First-principles data

hydroxylated (-111) surface of monoclinic ZrO2 with 4.5 bridging OH groups per nm², surface Zr atom (bonded to 6 O, and to C of the adsorbate; 1.6 Å below the adsorbate-free surface's top heavy atom) beside intact adsorbed Pt(MeCp)Me3, adsorbed at an areal density of 0.75/nm² by r2SCAN ΔSCF on r2SCAN+rVV10 geometries (remark: its lab check passed, but had no case like this; its calibration, in a metal, may not carry over; less sure for a transition metal in a compound) → Zr 3d5/2 binding energy (referenced to the vacuum level of the adsorbate-free surface, calibrated to one measured line) 185.81 eV